Boltzmann equation in r²SCAN+U gives Ca2V3O8 (C2/m) a coherence fraction κ_C/κ_L at room temperature (r2SCAN+U, BTE) of 10.00 % and a mode-averaged phonon linewidth normalized by frequency at room temperature in r2SCAN with a Hubbard U correction of 3.5 %.
r²SCAN+rVV10 predicts that chalcopyrite SnBeAs2 has an average volume per atom of 22.0 Å^3/atom.